Simulation summary

Compound, Space group, System, Functional, Computed bandgap energy [eV], measured
TiZr2N4, Pbam, -, r2SCAN, 0.16, -
KSbN2, I-42d, -, HSE06, 2.83, -
TcTi2O6, P2_1/c, -, r2SCAN+U, 1.29, -
TiLi2F6, P-31c, -, r2SCAN, 5.43, -
VFeMnF6, C2, -, r2SCAN+U, 1.91, -
ZnFe2F8, P-4, -, r2SCAN+U, 3.72, -
GaHfSbO6, Pna21, no spin, r2SCAN+rVV10, 3.69, -
MoN, P3m1, -, r2SCAN, 0.00, "MoN (phase not stated): band gap = 0 eV (a metal, no gap)"
SnPbRb2, C2/c, -, DD-r2SCANH with spin-orbit coupling, 1.42, -
TiPbO4, Pca2_1, -, r2SCAN+rVV10, 1.63, -
CeBa6O8, Fm-3m, -, HSE06, 4.20, -
Na3AgSn2O2H2F10, P1, -, HSE06, 4.05, -
RhAl2O5, Cmcm, -, r2SCAN, 0.18, -
Mo7Se20, P3, -, r2SCAN+rVV10, 1.29, -
WSnSe5, P3, -, r2SCAN+rVV10, 0.28, -
SrGeO2, P1, -, r2SCAN, 0.17, -
Ag2TeO2, P21/m, -, r2SCAN+rVV10, 1.61, -
Sn2NI, C2/c, -, HSE06, 0.90, -
Pb2Sb2Te3, R-3m, -, HSE06, 0.00, -
La3BaAs3S, P4/nmm, -, r2SCAN, 0.20, -
NiZn2Mg2O5, R-3m, -, HSE06, 3.77, -
Sn4Mn9Nb5TiGe, I-4, -, r2SCAN, 0.00, -
Pt3Ge5, P63/mmc, -, r2SCAN, 0.00, -
PbF2, I4/mmm, -, r2SCAN, 3.66, "PbF2 (CaF2 type, Fm-3m): band gap = 5.0 eV (approximate)"